Computed values

intermetallic Li3Au (Fm-3m) was studied in r2SCAN meta-GGA, where its 5d orbital population per Au atom (occupied states) equals 9.9 and its band center ε_5d − EF of occupied Au states equals -4.59 eV. Within r2SCAN meta-GGA, Ba3Bi2TeO9 (P-3c1) is found to have a 5p orbital population per Ba atom (occupied states) of 5.9, a VBM-referenced center of mass of the occupied Ba 5p partial DOS of -11.68 eV, a 6s orbital population per Bi atom (occupied states) of 1.7, a VBM-referenced center of mass of the occupied Bi 6s partial DOS of -8.07 eV, a 6p orbital population per Bi atom (occupied states) of 1.4 and a VBM-referenced center of mass of the occupied Bi 6p partial DOS of -4.17 eV. Cu2AuSiSe4 (I-42m) was studied in r2SCAN meta-GGA, where its 3d orbital population per Cu atom (occupied states) equals 9.7, its band center ε_3d − EF of occupied Cu states equals -2.07 eV, its 5d orbital population per Au atom (occupied states) equals 9.7, its band center ε_5d − EF of occupied Au states equals -3.53 eV, its 3p orbital population per Si atom (occupied states) equals 2.3 and its 4p orbital population per Se atom (occupied states) equals 4.6. Within r2SCAN meta-GGA, CaBi2GaO6 (calcium bismuth gallium oxide) (R3) is found to have a 4p orbital population per Ga atom (occupied states) of 0.7, a VBM-referenced center of mass of the occupied Ga 4p partial DOS of -4.12 eV, a 2p orbital population per O atom (occupied states) of 5.0 and a VBM-referenced center of mass of the occupied O 2p partial DOS of -2.85 eV. Within r2SCAN meta-GGA, intermetallic Sc2IrGa2 (P4/mbm) is found to have a 3d orbital population per Sc atom (occupied states) of 1.8, a band center ε_3d − EF of occupied Sc states of -1.85 eV, a 5d orbital population per Ir atom (occupied states) of 8.0, a band center ε_5d − EF of occupied Ir states of -2.35 eV, a 4s orbital population per Ga atom (occupied states) of 1.1 and a band center ε_4s − EF of occupied Ga states of -6.77 eV. Within r²SCAN+rVV10, Y6Si2AsTe3 (C2/m) is found to have a 4d orbital population per Y atom (occupied states) of 2.0, a 3p orbital population per Si atom (occupied states) of 3.3, a band center ε_3p − EF of occupied Si states of -1.73 eV, a 4s orbital population per As atom (occupied states) of 1.5, a band center ε_4s − EF of occupied As states of -11.13 eV and a 4p orbital population per As atom (occupied states) of 4.0. Within r2SCAN meta-GGA, TiCuGeSi (P4/nmm) is found to have a 3d orbital population per Ti atom (occupied states) of 3.1, a band center ε_3d − EF of occupied Ti states of -1.82 eV, a 3d orbital population per Cu atom (occupied states) of 9.7, a band center ε_3d − EF of occupied Cu states of -3.41 eV, a 4s orbital population per Ge atom (occupied states) of 1.5 and a band center ε_4s − EF of occupied Ge states of -8.94 eV. In4SiS4 (Cc) was studied in r²SCAN+rVV10, where its 5s orbital population per In atom (occupied states) equals 1.5, its VBM-referenced center of mass of the occupied In 5s partial DOS equals -3.87 eV, its 5p orbital population per In atom (occupied states) equals 1.3, its 3p orbital population per Si atom (occupied states) equals 2.2, its 3p orbital population per S atom (occupied states) equals 4.6 and its VBM-referenced center of mass of the occupied S 3p partial DOS equals -3.67 eV.